* hydroxylated α-Al2O3(0001) surface bearing 15.3 bridging OH per nm², reaction O-AlMeCl* + N2O → O-AlCl(OMe)* + N2 (oxidant's insertion; following O-H* + AlMe2Cl → O-AlMeCl* + CH4; the grafted Al is bonded to one O and two OH of the surface), simulation box cross-sectional area: 1.37 nm2: RPBE//r²SCAN+rVV10 (remark: not checked against measurements) E_act (adsorbed reactants → TS) 1.81 eV, ΔE‡ relative to separated reactants 1.89 eV, activation barrier for the reverse reaction, starting from the adsorbed products 4.93 eV, effective activation barrier E_eff (maximum height of any state above any preceding state, desorption included) 1.89 eV
* H/Ge(110) at a coverage of one H on every top-layer Ge atom, etch step (*Ge)(*GeH)2Ge• + CH3F(g) → (*Ge)(*GeH)2GeF + CH3(g) (the dangling bond taking F from CH3F), simulation box with 1.36 nm² in-plane area: rev-vdW-DF2//r²SCAN+rVV10 (remark: r2SCAN+rVV10 missed its lab check on barriers; semilocal DFT tends to lower or remove radicals' barriers) E_act (adsorbed reactants → TS) 0.89 eV, E(TS) − E(separated reactants) 0.72 eV, Ea,rev (from adsorbed products) 0.68 eV, ΔE_overall (maximum of later-state minus earlier-state energy, incl. desorption) 0.89 eV
* non-crystalline SiO2 with 4.1 F atoms per square nanometre, ligand transfer F* + HCOOH → HCOO* + HF, which hands HCOO to a top Si atom (originally bonded to 3 O and 1 F), periodic surface cell, 1.45 nm² in area: r²SCAN+rVV10 (remark: this method missed its lab check on barriers; one patch of a glass that a learned potential made; the surface is metastable, as it has a lower form) E(TS) − E(adsorbed state) 1.03 eV, energy of the transition state relative to the isolated reactants 0.44 eV, reverse activation barrier relative to the adsorbed products 0.44 eV, max_(i<j) (Ej − Ei) along the reaction path, including desorption 1.15 eV
* dimer-reconstructed clean (100) surface of silicon, p(2×2) with buckled dimers, etch step COF2(g) → COF (on 2 Si) + F (on 1 Si) (COF2 breaking its C-F bond), periodic surface cell, 1.18 nm² in area: rev-vdW-DF2//r²SCAN+rVV10 (remark: not checked against measurements; the path starts from an adduct; the saddle covers only a later part of the step) E(TS) − E(adsorbed state) 0.36 eV, energy of the transition state relative to the isolated reactants -1.09 eV
* amorphous Si3N4 with NH2 and NH surface densities of 4.3 and 4.3 nm⁻², etch step (*N)2SiF2 + HF(g) + HF(g) → (*N)SiF3 + *NH + HF(g) (HF breaking the Si-N back bond, with a second HF as the proton's relay; once the site has reacted with 1 HF), Si center, neighbors before reaction F (1.59 Å), F (1.60 Å), N (1.71 Å) and N (1.73 Å), scission of the 1.71 Å bond, 1.16 nm² cell: r²SCAN+rVV10 (remark: this method missed its lab check on barriers; a higher saddle may lie on the way; a proton is already shared or passed in the adsorbed state; its edge-sharing tetrahedra may be unusually reactive; one patch of a glass that a learned potential made; one site of one small amorphous model; the surface is metastable, as it has a lower form) E_act (adsorbed reactants → TS) 1.21 eV
* m-HfO2(-111) surface with mixed hydroxylation, 2.3 bridging and 2.3 terminal OH per nm², reaction O-H* + O-AlMe(OiPr)* → (O)2Al(OiPr)* + CH4 (later ligand exchange; following O-H* + AlMe2(OiPr) → O-AlMe(OiPr)* + CH4; the grafted Al is bonded to one O and one OH of the surface), slab model with a 1.31 nm² lateral cell: rev-vdW-DF2//r²SCAN+rVV10 (remark: r2SCAN+rVV10 missed its lab check on barriers) forward activation energy 1.66 eV, Ea,rev (from adsorbed products) 0.99 eV
* fluorinated wurtzite ZnO(10-10), with 11.9 F per nm², ligand transfer F* + Si(CH3)3(OCH3) → OCH3* + SiF(CH3)3, which hands OCH3 to a top Zn atom (originally bonded to 4 F and 1 O), 1.34 nm² cell: HSE06-D3(BJ)//r²SCAN+rVV10 (remark: r2SCAN+rVV10 missed its lab check on barriers; a higher saddle may lie on the way; the surface is metastable, as it has a lower form) E(TS) − E(adsorbed state) 0.66 eV, energy of the transition state relative to the isolated reactants -0.13 eV, reverse activation barrier relative to the adsorbed products 0.94 eV, max_(i<j) (Ej − Ei) along the reaction path, including desorption 0.66 eV
* bare monoclinic ZrO2(001), etch step *OH + *OH → *O + H2O(g) (H2O forming from OH and a neighbouring OH; once the site has reacted with 2 HBr), 1.07 nm² cell: rev-vdW-DF2//r²SCAN+rVV10 (remark: not checked against measurements; a higher saddle may lie on the way; the initial surface may have a lower form; the saddle covers only a later part of the step; the surface is metastable, as it has a lower form) barrier height measured from the initial state of the reaction path 0.19 eV, max_(i<j) (Ej − Ei) along the reaction path, including desorption 1.30 eV